Simulation summary

Formula, Space group, System, Method, Remark, Result, lab value
Pd4Au3In2, C2/m, -, DFT (PBEsol), without LO-TO splitting, highest optical phonon frequency at Γ 180 cm-1, -
SrRu4Sb12, Im-3, -, HSE06 hybrid DFT, -, density of electronic states g(E) within roughly 0.4 eV on either side of the Fermi level 0.483 states/eV per atom, -
Mg4RhAu2Ag, R-3m, "(11-20) surface, 9.1 Å film", optPBE-vdW, doubtful, density of electronic states g(E) within roughly 0.2 eV on either side of the Fermi level 0.458 states/eV per atom, -
diindium trisulfide (In₂S₃), Cm, -, HSE06+D3, -, unit-cell edge length a 6.697 Å; lattice parameter b 3.786 Å; unit-cell parameter c 9.485 Å; D_calc 4.666 g/cm3; average nearest-neighbour interatomic distance 2.491 Å; conventional unit cell angle β 105.3 degrees, "In2S3 (β, I41/amd): density = 4.613 g/cm³ (single crystal)"
In₈P₂SnAs₅, P2, two solute atoms near each other, r2SCAN meta-GGA, doubtful, pair association energy (negative favors association) -0.363 eV, -
Al₃Ga₅As₄Sb₄, Cm, "Hg substitutional on Ga (site 4 of 5), 20% Hg substitution", DFT (PBEsol), -, calculated gap between the highest occupied and lowest unoccupied levels 0.000 eV, -
SrPt3, C2/m, -, r2SCAN meta-GGA, -, unit-cell edge length a 9.499 Å; lattice parameter b 5.485 Å; unit-cell parameter c 9.425 Å, -
Ta6CrAlC4, P-6m2, "neutral Al-on-Ta antisite (site 1 of 3), 48-atom cell", DFT (PBEsol), -, density of electronic states g(E) within roughly 0.4 eV on either side of the Fermi level 0.394 states/eV per atom, -
BaAuGa2, -, "(001) film, about 14 Å thick (on the ordered crystal's own axes), with Al for the outermost Ga", DFT (PBEsol), -, vacuum work function 3.57 eV, -
Pt₂Sc₃, -, "slab model of the (101̄0) surface, roughly 12 Å in thickness, outermost Pt sites occupied by Pd", DFT (PBEsol), -, average nearest-neighbour interatomic distance 2.676 Å; geometric thickness (center to center of the outermost atoms) 10.18 Å; nearest-neighbor distance between a substituted site and the rest of the film 2.611 Å, -
AgAuHf, I4mm, "neutral C interstitial, 27-atom simulation cell", DFT (PBEsol), -, density of electronic states g(E) within roughly 0.4 eV on either side of the Fermi level 0.434 states/eV per atom, -
(110) InZnLa₂ surface, P4/mmm, thickness t = 10.6 Å, r²SCAN+SOC, "doubtful: the cells may differ in a second way, such as a distortion that only some of them made, so their differences needn't come from the stated change", density of electronic states g(E) within roughly 0.2 eV on either side of the Fermi level 0.809 states/eV per atom, -
Cu2ZnSnS4, I-4, "Ta substituting for Zn, 1 in 5", r2SCAN meta-GGA, -, unit-cell edge length a 5.417 Å; unit-cell parameter c 11.02 Å; average of the 4 shortest interatomic distances from the doping site 2.316 Å; volumetric strain based on volume per atom 1.953 %, -
(110) Na₃BrI₂ surface, I4/mmm, thickness t = 15.7 Å, r²SCAN+D3(BJ), -, electron affinity 1.78 eV, -
ZnMg₃Ge₂O₈, R3̄m, -, DFT (PBEsol), -, D_calc 4.811 g/cm3; average nearest-neighbour interatomic distance 1.869 Å; unit-cell edge length a 5.877 Å; unit-cell parameter c 14.25 Å; average distance from Mg to its 6 nearest neighbors 2.068 Å; average distance from Zn to its 6 nearest neighbors 2.090 Å, -
AlTa₂, I4₁/amd, "W substitutional on Ta (next to 6 Al and 6 Ta), on 1 of 16 sublattice sites", rev-vdW-DF2, -, density of electronic states g(E) within roughly 0.4 eV on either side of the Fermi level 0.560 states/eV per atom, -
PdFe₁₅, Pm3̄m, "neutral vacant Fe site (site 4 of 4), 32-atom supercell, Fe-rich conditions", DFT (PBEsol), -, defect formation energy 2.18 eV, -
(112̄0) CuNiCo₂ surface, P3m1, thickness t = 3.7 Å, DFT (PBEsol), -, vacuum work function 4.54 eV, -
Lu₈O₈H₃F₅, R3m, -, r²SCAN+rVV10, -, harmonic mean of the directional hole effective masses 1.699 mₑ; ΔE_mix vs. R3̄m LuOF and R3̄m LuOH 11.27 meV/atom, -
(001) ordered Ge₀.₂₅Si₀.₇₅ surface, Pmmn, "hydrogen-terminated film, 5.5 Å thick", HSE06 hybrid DFT, -, electron affinity 3.02 eV, -
Ca3Mg2Ga, Cmmm, "(100) surface, 8.0 Å film", DFT (PBEsol), -, vacuum work function 3.18 eV, -
OsBiSe, P21/c, "(010) surface, 16.0 Å film", r2SCAN meta-GGA, -, electron affinity 4.37 eV, -
BaGeOsO6, P312, "(11-20) surface, 7.7 Å film", vdW-DF3-opt1, -, "calculated direct gap E_g,dir 0.778 eV", -
monoclinic NbTe2, C2/m, "Cd substituting for Nb (site 2 of 2), 1 in 9", HSE06 hybrid DFT, -, substitution energy E_sub 2.44 eV, -
(110) CoMn₃ surface, P4/mmm, thickness t = 7.9 Å, DFT (PBEsol), doubtful, vacuum work function 4.95 eV, -
Ca2Pb3As3O12Br, P63/m, -, DFT-LDA, doubtful: it includes the strain energy of another functional's geometry, E_f -2.03 eV atom⁻¹, -
(100) Sn₅AuP₄ surface, I4/mmm, thickness t = 7.8 Å, SG4, doubtful, density of electronic states g(E) within roughly 0.2 eV on either side of the Fermi level 0.399 states/eV per atom, -
GaTi₈C₄, I4/m, "Zr substitutional on Ti (site 2 of 2), 12.5% Zr substitution", HSEsol, -, density of electronic states g(E) within roughly 0.4 eV on either side of the Fermi level 0.399 states/eV per atom, -
Ga₃In₃Zn₂Sr₂, C2, -, r2SCAN meta-GGA, -, density of electronic states g(E) within roughly 0.4 eV on either side of the Fermi level 0.308 states/eV per atom; ΔE_mix vs. I4mm SrZnIn₃ and I4mm SrZnGa₃ 28.53 meV/atom, -
(110) GaZnRhIr surface, F4̄3m, thickness t = 4.2 Å, r2SCAN meta-GGA, -, vacuum work function 4.90 eV, -
LiMoS2, P-1, "N substituting for S (site 3 of 4), 1 in 24", BEEF-vdW, doubtful: it includes the strain energy of another functional's geometry, substitution energy E_sub 2.08 eV, -
Ba2CuP2O8, -, "(001) film, about 13 Å thick, with S for the outermost O", DFT (PBEsol), -, electron affinity 6.25 eV, -